Simulation summary

According to GGA-PBEsol, rhombohedral Ag1 O1 Se1 Y1 [R3m] (at 4 GPa) has a unit-cell parameter a of 3.781 Å, a unit-cell edge length c of 16.70 Å, a D_calc of 7.029 g/cm³, an average nearest-neighbor distance ⟨dNN⟩ of 2.421 Å, a shortest Y–neighbor distance in the first coordination shell of 2.260 Å and a longest Y–neighbour distance in the first coordination sphere of 2.260 Å.
According to GGA-PBE, cubic Mg2 Pt1 [Fm-3m] has an average volume per atom of 20.6 Å^3/atom.